- zincblende SiC, (110) surface, film thickness: 15.5 Å, termination: H: PET-OMat-S+D3(BJ) (machine-learned potential) surface energy relative to the bulk and H2 molecules 0.113 J/m²
- SnGe (P63mc), (10-10) surface, 7.4 Å film, hydrogen-capped: LDA surface energy relative to the bulk and H2 molecules 0.328 J/m²